Computed values

## rhombohedral LaAlO3 (R-3c), Hf substituting for Al, 1 in 8
AM05 results
remark: doubtful: it includes the strain energy of another functional's geometry
energy of substitution: 1.5 eV

## CoPdCuSn (P3m1), Al substituting for Co, 1 in 9
DFT-r2SCAN results
remark: doubtful
energy of substitution: -1.4 eV

## tetragonal BaScSi (No. 129), antimony at the silicon position, 1 out of 8
DFT-r2SCAN results
energy of substitution: -0.9 eV

## trigonal Ta2WMoCo8 (No. 156), zirconium at the tantalum position (next to 12 Co, 3 Ta and 1 W), 1 out of 6
DFT-r2SCAN results
energy of substitution: 0.0 eV

## tetragonal MnNiN2 (No. 122), aluminum at the nickel position, 1 out of 8
DFT-PBEsol results
energy of substitution: -2.1 eV

## cubic PdAl2 (No. 225), indium at the aluminum position, 1 out of 32
DFT-r2SCAN results
energy of substitution: 0.5 eV

## spinel nickel orthogermanate, tantalum at the germanium position, 1 out of 4
rMS-RPBEl results
remark: doubtful: it includes the strain energy of another functional's geometry
energy of substitution: -2.0 eV

## trigonal GeSb4S7 (No. 164), aluminum at the germanium position, 1 out of 4
PET-OMAD-S (machine-learned potential) results
remark: doubtful: it includes the strain energy of another functional's geometry
energy of substitution: -1.5 eV

## monoclinic Al7N2As5 (No. 8), tellurium at the arsenic position (site 3 of 3), 1 out of 10
DFT-HSE06 results
remark: doubtful: it includes the strain energy of another functional's geometry
energy of substitution: 0.8 eV

## Mg5Cd3S8 (P-4), Cu substituting for Cd (site 1 of 2), 1 in 6
DFT-r2SCAN results
energy of substitution: 1.9 eV

## hexagonal Hf5GaSb3 (No. 193), aluminum at the gallium position, 1 out of 4
DFT-r2SCAN results
energy of substitution: 0.7 eV

## tetragonal Ti3MnRh2 (No. 123), zirconium at the titanium position (14-fold site), 1 out of 12
DFT-r2SCAN results
energy of substitution: 0.5 eV

## monoclinic Cd3Hg2Se5 (No. 8), tellurium at the selenium position (site 3 of 5), 1 out of 15
DFT-HSE06 results
energy of substitution: 0.3 eV

## FrPtF6 (R-3m), Ag substituting for Pt, 1 in 4
mBEEF results
remark: doubtful: it includes the strain energy of another functional's geometry
energy of substitution: 2.9 eV

## 2H-gallium monophosphide, lithium at the gallium position, 1 out of 18
DFT-HSE06 results
remark: doubtful: it includes the strain energy of another functional's geometry
energy of substitution: 2.7 eV

## Sr3Sc4O9 (R3), Ca substituting for Sc (site 2 of 4), 1 in 8
DFT-HSE06 results
remark: doubtful: it includes the strain energy of another functional's geometry
energy of substitution: 4.8 eV

## orthorhombic silver aluminium oxide, cadmium at the aluminum position, 1 out of 8
MACE-MPA-0+D3(BJ) (machine-learned potential) results
energy of substitution: 6.3 eV

## Ag3PS4 (Pmn21), Ir substituting for P, 1 in 4
rVV10 results
remark: doubtful: it includes the strain energy of another functional's geometry
energy of substitution: 1.6 eV

## L1₂-ordered Pt3Ag, iridium at the silver position, 1 out of 8
rev-vdW-DF2 results
remark: doubtful: it includes the strain energy of another functional's geometry
energy of substitution: 0.1 eV

## tetragonal Hf3Ti3C2N4 (No. 99), oxygen at the nitrogen position (site 3 of 4), 1 out of 16
DFT-HSE06 results
remark: doubtful
energy of substitution: -1.7 eV

## kotulskite (palladium monotelluride) (No. 194), tungsten at the palladium position, 1 out of 16
AM05 results
remark: doubtful: it includes the strain energy of another functional's geometry
energy of substitution: 2.3 eV

## monoclinic CoNi2AuN (No. 10), carbon at the nitrogen position, 1 out of 6
DFT-r2SCAN results
remark: doubtful
energy of substitution: 0.7 eV

## trigonal InGa2AlP4 (No. 156), tin at the indium position, 1 out of 4
PET-OMat-S (machine-learned potential) results
energy of substitution: 0.5 eV

## tetragonal In2Ga2PAs3 (No. 115), lead at the gallium position, 1 out of 8
DFT-HSE06 results
remark: doubtful: it includes the strain energy of another functional's geometry
energy of substitution: 1.8 eV

## Li2SrAg2P2 (R-3m), S substituting for P, 1 in 8
MS-B86bl results
remark: doubtful: it includes the strain energy of another functional's geometry
energy of substitution: -0.3 eV

## stannite copper zinc tin sulphide, arsenic at the copper position, 1 out of 10
r²SCAN+D3(BJ)+SOC results
remark: doubtful: it includes the strain energy of another functional's geometry
energy of substitution: 3.2 eV

## La2MnIr3 (R-3m), Pt substituting for Ir, 1 in 12
MACE-MPA-0 (machine-learned potential) results
energy of substitution: -0.5 eV

## monoclinic Sr2ScBiO6 (No. 14), yttrium at the strontium position, 1 out of 8
DFT-HSE06 results
energy of substitution: -1.2 eV

## Ba2LaRhO6 (Fm-3m), Cl substituting for O, 1 in 18
DFT-r2SCAN results
energy of substitution: 0.8 eV

## monoclinic GeBi4S7 (No. 8), arsenic at the bismuth position (site 2 of 4), 1 out of 12
rVV10 results
energy of substitution: 0.6 eV

## monoclinic CoPd3Si4 (No. 6), gold at the cobalt position, 1 out of 4
WC results
remark: doubtful: it includes the strain energy of another functional's geometry
energy of substitution: 1.5 eV

## Pt3AgCu8 (Pmmm), Zn substituting for Pt (next to 12 Cu), 1 in 12
DFT-r2SCAN results
energy of substitution: 0.1 eV